DFT results

Calculations on the (11-20) facet of Ta4GaAlC2 [P-6m2] (4.6 Å film) with HSE06 yield a WF of 3.81 eV.
With SevenNet-l3i5 (machine-learned potential), we obtain for strontium orthosilicate (Sr2SiO4) [P21/m] (remark: without LO-TO splitting) a top zone-centre optical mode of 876 cm-1.
With rVV10, we obtain for a two-dimensional (2D) nanosheet of CaGe2P2 [R-3m] (1 layer) an electron affinity of 3.72 eV.
With MACE-MPA-0 (machine-learned potential), we obtain for LaAg8Te6 [R-3] an elastic modulus C11 of 14.57 GPa, an elastic modulus C12 of 13.12 GPa, an elastic modulus C13 of 4.10 GPa, an elastic modulus C33 of 38.30 GPa and an elastic modulus C44 of 4.28 GPa.
Calculations on a substitutional Ni impurity at the Co site (NiCo) (site 8 of 9) in Co9Ag7 [P3m1] (11.1% Ni) with LDA yield an electronic DOS in a window of about ±0.4 eV centered on the Fermi energy of 0.917 states/eV per atom, a DOS spin polarization near E_F of -53.36 %, a total magnetic moment per cell of 13.16 μB and a highest spin moment of any atom of 1.651 μB.
Calculations on AgZn2GaSe4 [Pm] with LDA yield a calculated energy separation between the highest filled and lowest empty states of 0.152 eV.
With r2SCAN, we obtain for V3PdN [R-3m] a lattice constant a of 5.534 angstrom and a c-axis lattice parameter of 6.780 angstrom.
With HSE06, we obtain for a neutral vacancy on the O sublattice (VO) (2-fold site) in EuSeO3Cl [Pnma] (24-atom cell, from the pure elements) (remark: doubtful: it includes the strain energy of another functional's geometry) a defect formation enthalpy ΔH_f of 2.95 eV.